DFT results

Compound & Symmetry & Case & Method & Remark & Result \\
\hline
monoclinic Bi$_3$SbS$_3$Te$_3$ & Cm & P at the S position (next to 3 Bi), substituted fraction x = 1/9 & LDA & - & substitution energy 1.5 eV \\
rhombohedral Rh$_4$P$_4$Se$_3$S & R3 & - & r²SCAN & doubtful & mean electron mass 0.55 m_e \\